First-principles data

We ran PET-OMat-S (machine-learned potential) on TiPtAl2 [Pmn21, no. 31] and found that its bulk elastic modulus is 133 GPa.
We ran revPBE on rock-salt PbSe and found that its aggregate compressional wave velocity V_P is 3.172 km/s, its v_t (polycrystal) is 1.833 km/s and its Debye temperature derived from elastic moduli is 193.4 K. Measurements on PbSe (Fm-3m) find a longitudinal speed of sound of 3200 m/s (300 K, ultrasonic pulse-echo), a transverse speed of sound of 1760 m/s (NaCl type) and a Debye temperature of 138 K (cubic, single crystal).
We ran PBE+U on AgMnOsO4 [P4122, no. 91] and found that its lattice parameter along the a axis is 6.553 angstrom and its lattice constant c is 8.524 angstrom.
When ordered In0.5Ga0.5Se [P4/ncc, no. 130] is calculated with HSE, the calculated band gap is 0.00 eV.
When La2FeSnS6 [Fm-3m, no. 225] is calculated with MACE-MPA-0 (machine-learned potential), the ΔE_f is -0.95 eV/atom.
When PbSrZr2O6 [Amm2, no. 38] is calculated with MACE-MPA-0 (machine-learned potential), the ΔE_f is -2.97 eV/atom.
We ran LDA on LiScCoH5 [P4/nmm, no. 129] (-3% biaxial strain in the (001) plane) and found that its calculated minimum direct energy gap is 0.270 eV.
When HfWRu2 [Pmmm, no. 47] is calculated with SevenNet-l3i5 (machine-learned potential), the ΔE_f is -0.26 eV/atom.
We ran GGA-PBEsol on NbMoN2 [P-3m1, no. 164] (+3% biaxial strain in the (0001) plane) and found that its lattice parameter along the a axis is 3.017 angstrom, its lattice constant c is 10.69 angstrom, its ρ is 8.549 g/cc, its ⟨d_NN⟩ is 2.187 angstrom, its shortest Mo–X distance (X in the first shell) is 2.173 angstrom and its maximum first-shell Mo–neighbour separation r_max is 2.183 angstrom.
When Hg-1223 (HgBa2Ca2Cu3O8) (-1.5% biaxial strain in the (100) plane) is calculated with GGA-PBEsol, the average volume per atom is 14.4 Å3/atom.
We ran PBE+D3(BJ) on AsF5 [I4/m] (remark: without LO-TO splitting) and found that its highest phonon wavenumber at q = 0 (without LO–TO splitting) is 733 cm⁻¹.
When α-MgCl2 [R-3m] is calculated with PBE+D3(BJ), the bulk elastic modulus is 23 GPa.